Simulation summary

With GGA-PBEsol, we obtain for InZn₂P₂ in I4/mmm, #139 a volume per atom of 19 Å³/atom. With WC, we obtain for B2 MnNi a calculated band-gap energy of 0.0 eV. Experimentally, MnNi (L1_0, P4/mmm) has a band gap of 0 eV (a metal, no gap). Calculations on NiCO3 in R-3c (-1% uniaxial strain along [1-100]) with r2SCAN meta-GGA (remark: not the ground state; doubtful) yield a harmonic average of the effective mass of holes over crystal directions of 1.681 m0. Calculations on ordered CoSi₀.₅Ge₀.₅ in Cm, #8 (-1.6% [001] uniaxial strain) with r2SCAN meta-GGA yield a mean density of states in a window of roughly ±0.2 eV centred on E_F of 0.530 states/eV per atom, an E_strain of 3.211 meV atom⁻¹ and a uniaxial stress σ (positive in tension) of -5.243 GPa. Calculations on C₆H₆N₂O₂ in Pna2₁, #33 with rVV10 yield a harmonic average of the effective mass of holes over crystal directions of 4.692 m0. With HSE06 hybrid DFT, we obtain for Y4Au3Zn in P4/mmm (-3% biaxial strain in the (001) plane) a calculated band-gap energy of 0.0 eV. With SCAN+rVV10, we obtain for Fe₃MnN₄ in Pc, #7 a mean density of states in a window of roughly ±0.4 eV centred on E_F of 0.614 states/eV per atom. Calculations on Al₆Se₅S in P3m1, #156 with r2SCAN+D3(BJ) yield a calculated band-gap energy of 1.5 eV. Calculations on CaPb2Te3 in I4/mmm with optB88-vdW yield an electron effective mass of 0.16 m0. Calculations on CoCdSe₂ in P-4m2, #115 with DFT-LDA (remark: not the ground state; without LO-TO splitting) yield an ω_max(Γ) of 215 1/cm. With PET-OMAD-S (machine-learned potential), we obtain for In₄Al₃As₄Bi₃ in R3m, #160 a stiffness matrix element C44 of 14.52 GPa, an isotropic Poisson ratio (VRH) of 0.337, a polycrystalline longitudinal sound velocity of 3.448 km s⁻¹, an aggregate shear-wave velocity V_S of 1.711 km s⁻¹ and a Debye temperature derived from elastic moduli of 184.9 K. Calculations on Au₂Cr in I4/mmm, #139 (+2.4% [001] uniaxial strain) with LDA (VWN) yield a mean density of states in a window of roughly ±0.4 eV centred on E_F of 0.730 states/eV per atom and a max. atomic spin moment m_s of 3.281 μ_B.